We ran PBEsol on r2SCAN+rVV10 geometries on an isolated HfO2(011) slab of 5 cation layers cleaved from the bulk polar orthorhombic Pmn21 phase (indexed on a 3.4 × 5.1 × 3.8 Å cell, with 4 H2O taken up on each face per 43 Å² cell, faces named by its polarization as cut) (remark: not checked against measurements; the film left that phase as it relaxed, and what it became depends on the search) and found that its surface excess energy per unit area relative to the parent crystal and gaseous H2O at 0 K, averaged over both sides is -0.767 J/m2 and its E − E_ref (ref.: bulk monoclinic P21/c with isolated H2O at 0 K) is -92.8 meV per cation. We ran LDA on r2SCAN+rVV10 geometries on a polar o-phase (Pca21) ZrO2 (101) film with 8 layers of metal ions and vacuum on both sides (P along c, adsorption of 2 OH⁻ on the P+ surface and 2 H⁺ on the P− surface per 37 Å²) (remark: not checked against measurements; includes the effect of the field from its faces' net charge; it may have no barrier to the lower form; only metastable) and found that its surface excess energy per unit area relative to the parent crystal and gaseous H2O at 0 K, averaged over both sides is 1.008 J/m2, its E − E_ref (ref.: bulk monoclinic P21/c with isolated H2O at 0 K) is 331.7 meV per cation and its energy of reaction of the pristine film with H2O, per charge pair formed on its faces (negative if exothermic) is -2.349 eV. We ran r2SCAN on r2SCAN+rVV10 geometries on a polar o-phase (Pca21) Hf0.5Zr0.5O2 (001) film with 6 layers of metal ions and vacuum on both sides (polar axis c, Hf and Zr in alternate planes, at -3% biaxial strain, bare, faces named by its polarization as cut) (remark: not checked against measurements; the film left that phase as it relaxed, and what it became depends on the search) and found that its (E_slab − N·E_bulk)/(2A), with E_bulk at the same strain as the slab is 1.412 J/m2, its energy with respect to strain-free monoclinic bulk (P21/c) is 531.4 meV per cation and its electron potential energy in vacuum outside the positive polar surface minus that outside the negative one is 0.00 eV.